First-principles data

Q: What does HSE06 with r²SCAN's spin-orbit shift give for the 2D heterostructure PtSe2/Cu2WS4?
A: The calculated Eg(Cu2WS4) is 2.48 eV and the calculated Eg(PtSe2) is 1.74 eV.

Task: estimate the r²SCAN+rVV10 result for tetragonal BiOF (001) on cubic ZnS (110), coincidence cell 2.
Answer: work of separation 0.499 J m-2, shortest interfacial contact distance 2.12 Å and interface dipole (ID) -1.34 eV

Task: estimate the r²SCAN+rVV10 result for CoAl (110) in contact with rock salt-type TaC (001).
Answer: work of separation 2.85 J m-2, work of adhesion (limited to the metal's work of cohesion) 2.85 J m-2, wetting angle 86.2 deg and interfacial spacing d 2.04 Å

Q: What does r²SCAN+rVV10 give for Cu3Au(111) on ZrO2(001) (baddeleyite structure)?
A: The interfacial spacing d is 1.94 Å.